First-principles data

[PBEsol molecular dynamics] reconstructed clean β-Si3N4(0001), one impact of a neutral 5 eV H atom, incident along the normal, on a line that passes 1.78 Å from N 0.8 Å below the top and 0.46 Å from Si 1.9 Å below the top, slab at 0 K (remark: not checked against measurements; one trajectory, not a mean): greatest depth of the H (below the host's highest atom, negative above it) = 0.95 Å, greatest recoil energy of any of the slab's atoms = 0.23 eV
[r2SCAN molecular dynamics] monolayer WSe2, one impact of a neutral 25 eV H atom, incident along the normal, on a line that passes 0.51 Å from Se at the top and 1.48 Å from W 1.7 Å below the top, slab at 0 K (remark: the pseudopotentials make the closest collision's repulsion too low; one trajectory, not a mean): greatest depth of the H (below the host's highest atom, negative above it) = -0.21 Å, closest approach of the projectile to any Se atom = 0.74 Å, closest approach of the projectile to any W atom = 2.17 Å, greatest recoil energy of any of the slab's Se atoms = 1.12 eV, greatest recoil energy of any of the slab's W atoms = 0.19 eV
[r2SCAN molecular dynamics] pristine MgO(100), one impact of a neutral 25 eV H atom, incident along the normal, aimed at a point 0.1 Å from the highest Mg atom, on a line that passes 0.10 Å from Mg at the top and 0.09 Å from O 2.1 Å below the top, slab at 0 K (remark: the pseudopotentials make the closest collision's repulsion too high; one trajectory, not a mean): greatest depth of the H (below the host's highest atom, negative above it) = -0.61 Å, closest approach of the projectile to any Mg atom = 0.68 Å, closest approach of the projectile to any O atom = 2.02 Å, greatest recoil energy of any of the slab's Mg atoms = 3.41 eV, greatest recoil energy of any of the slab's O atoms = 1.04 eV